Simulation summary

Within r2SCAN meta-GGA, Cr<sub>3</sub>NiRh<sub>4</sub> (I4/mmm) is found to have an elastic stiffness constant C<sub>11</sub> of 289 GPa, an elastic stiffness constant C<sub>12</sub> of 134 GPa, an elastic stiffness constant C<sub>13</sub> of 154 GPa, an elastic stiffness constant C<sub>33</sub> of 292 GPa, an elastic stiffness constant C<sub>44</sub> of 154 GPa and an elastic stiffness constant C<sub>66</sub> of 153 GPa.

Within r2SCAN+U, V<sub>3</sub>O<sub>7</sub> (C2/c) is found to have an elastic stiffness constant C<sub>44</sub> of 54.9 GPa, an elastic stiffness constant C<sub>55</sub> of 33.7 GPa, an elastic stiffness constant C<sub>66</sub> of 47.1 GPa, an elastic stiffness constant C<sub>15</sub> of -9.7 GPa, an elastic stiffness constant C<sub>25</sub> of -20.8 GPa and an elastic stiffness constant C<sub>35</sub> of -19.9 GPa.